DFT results

## pseudomorphic Cu on monolayer h-BN, 3 monolayers
r2SCAN+rVV10 results
Φ: 4.96 eV
shortest distance between the first layer and substrate N atoms: 3.15 Å
Bader atomic charge averaged over the first layer: -0.02 e
unsigned Hirshfeld spin moment per atom in the outermost layer: 0.00 μ_B
top-layer ε_d relative to E_F: -2.63 eV